First-principles data

Calculations on the (110) surface of BeZnTe2 (I-42d) (4.1 Å film) with r²SCAN yield an ionization potential of 5.81 eV.

With r2SCAN+D3(BJ), we obtain for a sheet of ZrSSe (P2/m) (1 layer) an ionization potential of 6.21 eV.

Calculations on the (010) surface of La2MnNiO6 (P21/c) (8.1 Å film) with HSEsol yield an ionization potential of 6.49 eV.

With HISS, we obtain for the (11-20) surface of YLi2RbCl6 (R-3) (6.5 Å film) an ionization potential of 8.49 eV.

With GGA-PBEsol, we obtain for the (100) surface of AgGa2AsSe2 (I-4m2) (4.0 Å film) an ionization potential of 4.39 eV.

Calculations on the (11-20) surface of SrCsBr3 (R3c) (16.7 Å film) with HSEsol yield an ionization potential of 7.42 eV.

Calculations on the (100) surface of Zn2CdMg2Se5 (I-4m2) (8.2 Å film) with r²SCAN yield an ionization potential of 6.03 eV.

With sX-LDA, we obtain for the (100) surface of Mg2Si (P4/nmm) (4.1 Å film) an ionization potential of 3.42 eV.

Calculations on the (110) surface of WCaRa2O6 (Fm-3m) (12.0 Å film) with MS0 yield an ionization potential of 5.14 eV.

Calculations on a two-dimensional structure of C3NH5Br (P-1) (2 layers) with r2SCAN+D3(BJ) yield an ionization potential of 7.02 eV.

With HSE, we obtain for a (010) film of PbS2 (about 10 Å thick) an ionization potential of 4.51 eV.

With r²SCAN, we obtain for the (010) surface of RbKC2 (Pnma) (5.7 Å film) an ionization potential of 3.45 eV.

With DFT-LDA, we obtain for the (001) surface of Sr4CaO5 (I4/m) (5.1 Å film) an ionization potential of 3.87 eV.

Calculations on the (10-11) surface of LiSnAs (R-3m) (7.2 Å film) with r²SCAN yield an ionization potential of 3.80 eV.

Calculations on the (100) surface of Si3Ge2Sn (I-4m2) (4.0 Å film, hydrogen-capped) with WC yield an ionization potential of 4.58 eV.

Calculations on the (010) surface of Ga2In2N3As (Cm) (6.8 Å film) with HSE yield an ionization potential of 5.48 eV.

Calculations on the (010) surface of CaP4 (P21/c) (7.7 Å film) with BLYP yield an ionization potential of 4.15 eV.

With r²SCAN, we obtain for the (11-20) surface of IrScBaO6 (P312) (5.3 Å film) an ionization potential of 6.21 eV.

With v2-sregTM, we obtain for the (001) surface of CsTeSe3 (P21/c) (6.5 Å film) an ionization potential of 3.91 eV.

Calculations on a (010)-oriented film of La2OS2 (about 8 Å thick (on the ordered crystal's own axes), with Te for the outermost S) with HSE yield an ionization potential of 4.73 eV.

With HISS+SOC, we obtain for the (100) surface of Tl2HgGeTe4 (I-42m) (12.5 Å film) an ionization potential of 5.63 eV.

Calculations on the (11-20) surface of Cd3Mg2Se3Te2 (R3m) (8.8 Å film) with HSE yield an ionization potential of 6.13 eV.

With HSE06+D3(BJ), we obtain for a two-dimensional structure of Bi2Sc2Sb2Te9 (Cm) (1 layer) an ionization potential of 5.43 eV.

Calculations on the (001) surface of IrAsTe (P213) (6.2 Å film) with r²SCAN yield an ionization potential of 5.03 eV.

Calculations on the (001) surface of GaKSe2 (C2/c) (21.4 Å film) with DFT-LDA yield an ionization potential of 5.49 eV.

Calculations on the (100) surface of Zn2Hg3Te5 (Imm2) (6.7 Å film) with r2SCAN+D4 yield an ionization potential of 5.24 eV.

With TM, we obtain for the (010) surface of In4AlN5 (Cm) (6.9 Å film) an ionization potential of 5.16 eV.

Calculations on the (100) surface of ZnLiKTe2 (I-4m2) (13.0 Å film) with r²SCAN yield an ionization potential of 4.49 eV.

Calculations on the (001) surface of BeRbI3 (C2/m) (12.0 Å film) with HSE yield an ionization potential of 6.44 eV.

With rVV10, we obtain for a two-dimensional structure of PoBiBr (P3m1) (1 layer) (remark: doubtful) an ionization potential of 5.38 eV.

With BEEF-vdW, we obtain for the (11-20) surface of MoBaF6 (R-3m) (7.5 Å film) an ionization potential of 5.57 eV.

With OFR2, we obtain for the (110) surface of Ga2GeSe (I-42d) (10.1 Å film) an ionization potential of 4.84 eV.